formula & symmetry & system & functional & remark & result \\
\hline
amorphous SiO$_2$ with one added Bi atom & - & charge +2 e, most stable site in each amorphous cell, cell-averaged & r2SCAN & a learned potential made the glass & q$_{Bader}$(Bi) 1.52 e; total magnetic moment 1 μ_B \\
a free-standing (111) film of 8 cation layers cut from polar orthorhombic (Pca21) ZrO2 & - & polar axis c, with 4 × (O replaced by 2 F) on each face per 46 Å² cell & r2SCAN+rVV10 & not checked against measurements; the k-mesh can miss a band edge & IE (positive polar face) 7.36 eV; ionization energy of the negative polar surface 9.26 eV; electron affinity E$_{vac}$ − E$_C$ on the side with positive bound polarization charge 4.42 eV; electron affinity χ of the negatively poled surface 6.32 eV; computed band gap E$_g$ (counting any surface states) 2.94 eV \\
a-In-Zn-O (cation ratio In:Zn = 2:1) & - & In atom (bonded to 6 O; 3.87 Å from the defect) at an O vacancy holding one H (charge -1; as H on metal; the missing O was bonded to 3 In and 1 Zn; nearest metals Zn at 1.8 Å, In at 1.8 Å, In at 2.2 Å, Zn at 2.9 Å and In at 3.2 Å) & r2SCAN & not checked against measurements; a learned potential made the glass; it may ionize in a larger cell; metals trap two of the electrons, and in HSE06 such forms are almost never as stable as charge +1; without the cell's charged background, about 0.2 eV higher per unit of positive charge; with the core hole its sign may differ & initial-state In 1s core-level binding energy shift relative to the In average in the defect-free film -0.29 eV; In 1s binding energy shift without final-state effects, relative to the same atom in the absence of the defect 0.15 eV \\
nitrided SiO2 on the polar faces of 4H-SiC & - & C dangling bond (backed by three Si, a C adatom over a second-layer C) (charge +1; at the interface at the Si face (0001) of 4H-SiC; nearest its centre are C at 0.0 Å, C at 1.7 Å and Si at 1.9 Å) in a stack & PBEsol on HSE06 geometries & atoms' shifts narrowly missed their lab check; one small model of the interface & initial-state Si 2p BE with the defect minus that without it, for one atom 3.5 Å from the defect center 1.24 eV; change in Si 2p binding energy on introducing the defect (initial-state model, 2-atom average at 3.6 Å from the defect centre) 0.52 eV; initial-state Si 2p BE with the defect minus that without it, for one atom 3.7 Å from the defect center 0.53 eV; initial-state O 1s BE with the defect minus that without it, for one atom 3.7 Å from the defect center 0.44 eV \\
the reaction cyclo[C(CHCH2)CHCHCHCH]* → cyclo[C(CHCH)CHCHCHCH]* + H* on Mo(110) & - & - & rev-vdW-DF2 & not checked against measurements & reaction energy with each species adsorbed separately -0.38 eV \\
HF$_2$⁻-induced splitting of the Si–Si linkage in SiH(SiH$_3$)$_2$-SiH$_3$ (a molecular model of silicon) in water with NH$_4$⁺ present & - & 3 additional explicit water molecules, 1 M preassociated etchant, associative pathway & LC-ωPBE-D3(BJ)/SMD//B3LYP-D4 & this method missed its lab check & Gibbs energy change ΔG for forming the prereaction complex from the separated reactants at 25 °C 25.8 kJ/mol; activation free energy from the separated reactants to the first transition state (Si–F bond formation) at 25 °C 90.9 kJ/mol; free energy ΔG of the reaction intermediate referenced to infinitely separated reactants (adduct, 25 °C) 77.9 kJ/mol; relative Gibbs energy of TS2 at 25 °C (Si-Si bond cleavage and 2 H transfers, separated reactants = 0) 134.2 kJ/mol; G(product complex) − G(separated reactants) at 25 °C -28.7 kJ/mol \\
ZrS$_2$ on H-MoTe$_2$ (antiparallel heterobilayer, AbA AcB stacking) & - & atomic planes listed from the bottom, A/B/C for anions, layers strained to share one in-plane unit cell & HSE06-D3(BJ) on r2SCAN+rVV10 geometries & not checked against measurements & electrostatic potential offset between vacuum plateaus (top minus bottom) -172.9 mV \\
reaction Ni(tmeda)Cl2(g) + 5/2 SiH3N(CH3)2(g) → NiSi2(s) + tmeda(g) + 1/2 SiCl4(g) + 5/2 CH3NCH2(g) + 5 H2(g) & - & tmeda: tetramethylethylenediamine & RPBE//rev-vdW-DF2 & this method missed its lab check, putting depositions too far uphill & electronic contribution to the reaction energy 0.96 eV; reaction free energy ΔG(T = 200 °C, p$_i$ = 1 bar for each gas) -3.06 eV; reaction free energy ΔG(T = 300 °C, p$_i$ = 1 bar for each gas) -3.75 eV; reaction free energy ΔG(T = 400 °C, p$_i$ = 1 bar for each gas) -4.45 eV \\
Ir(111) slab, initially bare, with F surface coverage of 3.9 atoms per square nanometre & - & reaction F(g) → F(surface), 0.76 nm² supercell & rev-vdW-DF2//r2SCAN+rVV10 & r2SCAN+rVV10 missed its lab check & mean ΔE$_{rxn}$ from zero up to this coverage -3.62 eV \\
the intrinsic stacking fault on (111) in a random fcc Ag0.75Cu0.25 alloy & - & without segregation & PBEsol on r2SCAN geometries & the same calculation in r2SCAN missed its lab check & stacking fault energy 23.1 mJ/m² \\
amorphous In-Ga-Zn oxide (In:Ga:Zn = 3:2:1) & - & O atom (bonded to 1 In, 2 Ga and 1 Zn; to 1 In, 1 Ga and 1 Zn without the defect; 2.60 Å from the defect) at interstitial H (charge -1; as H on metal; nearest metals Ga at 1.6 Å, In at 2.5 Å, In at 2.7 Å, Ga at 3.2 Å and Ga at 3.3 Å) & HSE06 on r2SCAN geometries & such values missed their lab check; a learned potential made the glass; usually not the lowest form at this charge; includes a lasting rearrangement of the glass & C_Q (e²qQ/h) of ¹⁷O 2.86 MHz \\
interstitial H in amorphous In-Ga-Zn oxide (In:Ga:Zn = 2:1:2) & - & - & HSE06 + transition-state theory with r2SCAN prefactors & a learned potential made the glass; the activation energy is too high, to judge by measurements & standard deviation among samples of the activation energy of the defect diffusivity D, charge +1, 100 to 400 °C 0.20 eV \\
a-InGaZnO$_4$ (low density, 5.53 g/cc) & - & In atom (neighbours O at 2.07, 2.13, 2.13, 2.14 and 2.20 Å; nearest metal In at 3.21 Å; 2.72 Å from the defect) at an O vacancy holding one H (charge 0; as H on metal; the missing O was bonded to 4 In; nearest metals In at 2.1 Å, In at 2.2 Å, In at 2.6 Å, In at 2.7 Å and Ga at 3.6 Å) & LAK on r2SCAN geometries & a learned potential made the glass; this form is never the stable one in HSE06 & atomic s spin population ρ$_s$ in the PAW sphere -0.001 electrons; p-orbital spin population in the atom's PAW sphere -0.001 electrons; d-orbital spin population in the atom's PAW sphere 0.000 electrons \\
compacted amorphous SiO$_2$ & - & one NO molecule, at one cell's bottleneck, in a ring of 8 Si and 8 O atoms, centred 1.93 Å from the nearest atom of the undisturbed glass, closest contact O to O 2.39 Å, at the transition state & r2SCAN+rVV10 & the glass is a bond-switching model; the search can miss sites where the gas takes an electron or reacts & sum of the net Bader charges of the molecule's atoms -0.04 e; fraction of the free-molecule spin retained on the molecule 0.95; molecular bond length d 1.164 Å; maximum displacement magnitude among the glass matrix atoms 0.53 Å; glass strain energy 0.47 eV \\
clean Cu(111) & - & RuO4 adsorbed on a full inhibitor layer of benzenethiol (bound by PhSH → C6H5S* + ½ H2; 5.4 per nm²), surface cell area 1.48 nm² & r2SCAN+rVV10 & the adsorbed precursor is ionized, so this holds only at about one per cell & shortest O–H distance between the molecule and an inhibitor (O in the molecule, H in the inhibitor) 2.39 Å; h(Ru) of the precursor above the uppermost heavy atom of the unperturbed layer 2.9 Å; net charge of the adsorbed molecule by Bader charge analysis -0.51 e \\
perovskite CaTiO$_3$ with 1 Sc and 1 Ta both substituting for Ti per 8 formula units & - & most favorable arrangement found, cell and ions relaxed, space group P1, referred to pseudo-cubic axes a ≤ b ≤ c & PBEsol & not checked against measurements & lattice constant a 3.824 Å; lattice parameter b 3.839 Å; unit-cell dimension c 3.849 Å; V$_f$.u. 56.49 Å^3; average M–X–M angle between connected octahedra 152.0 deg; greatest deviation of any interaxial angle from 90° 1.4 deg \\
AlCl3/W(110) & - & - & rev-vdW-DF2 & some starts fell apart, so it may be short-lived & nearest-neighbour Al_ads–W_surf distance 2.69 Å; nearest-neighbour Cl_ads–W_surf distance 2.57 Å; longest aluminum-chlorine bond length in the adsorbate 2.29 Å \\
monoclinic Ga$_2$O$_3$ & - & Be on the Ga site (Be$_{Ga}$), 4i site, CN = 4 (O), d$_{avg}$ = 1.85 Å, each μ equal to that of the pure element & HSE06 & not checked against measurements & E$_f$(q = -1, E$_F$ = E$_{VBM}$) 2.31 eV \\
the gas-phase reaction Lu(NEt2)3 → LuH(NEt2)2 + EtN=CHMe & - & - & transition-state theory on PBE0-D3(BJ) & not checked against measurements; the saddle lies below the separated products & log10 of the first-order rate coefficient at the high-pressure limit, in s⁻¹, at 200 °C 0.1; log10 of the first-order rate coefficient at the high-pressure limit, in s⁻¹, at 300 °C 3.7; log10 of the first-order rate coefficient at the high-pressure limit, in s⁻¹, at 400 °C 6.1 \\
GaSb & - & P interstitial (P$_{i}$), μ$_i$ = μ$_i$(pure element) for every species & HSE06 & an unsure finite-size correction; a lower state may be missing; not checked against measurements & E$_f$(q = +1, E$_F$ = E$_{VBM}$) 2.33 eV; E$_f$(q = -1, E$_F$ = E$_{VBM}$) 3.26 eV \\
Si-terminated bare CoSi$_2$(111) surface (outermost trilayer Si-Co-Si) & - & surface Si atom (bonded to H, 3 Co and 2 Si; level with the adsorbate-free surface's top heavy atom) beside reacted SiH4 (split into SiH3 (on Co) and H (on Co and Si)), θ = 0.91 nm⁻² & RPBE ΔSCF on r2SCAN+rVV10 geometries & its lab check passed, but had no case like this; other products may be lower & Si 2p3/2 core-electron binding energy (CEBE) from E$_F$ on a scale anchored to one measured line 99.18 eV; ΔBE(Si 2p3/2) vs. the substrate peak -0.32 eV \\
AlN & - & Mo on the Al site (Mo$_{Al}$) & DD-RSH-CAM & - & E$_{ZPL}$ (hole capture, initial charge 0) 4.28 eV; reorganisation energy λ for hole capture by a centre of charge 0 0.81 eV; average phonon energy for hole capture in charge state 0 89 meV; lower-bound Huang-Rhys factor for capture of a hole by the defect with charge 0 9.0; classical nonradiative hole-trapping barrier (defect charge 0 before capture) 3.75 eV; emission peak energy for radiative hole capture in charge state 0 3.48 eV \\
H⁻ formation from gas-phase HfHCl⁻ by neutral loss of HfCl & - & - & ωB97M-V//ωB97X-D3(BJ) & not checked against measurements & D(0 K) 3.05 eV \\
CuAu-ordered GaAlAs2 & P-4m2 & Ag on Al's site, an ordered alloy, with the pure elements as reservoirs & HSE06 & not checked against measurements & formation energy ΔE$_f$ with the Fermi level at the center of the bandgap 2.77 eV; thermodynamically stable charge state at E$_F$ = E$_{VBM}$ + E$_g$/2 -2 e; E$_f$(q = +1, E$_F$ = E$_{VBM}$) 3.26 eV; E$_f$(q = 0, E$_F$ = E$_{VBM}$) 3.29 eV; E$_f$(q = -1, E$_F$ = E$_{VBM}$) 3.77 eV; E$_f$(q = -2, E$_F$ = E$_{VBM}$) 4.62 eV \\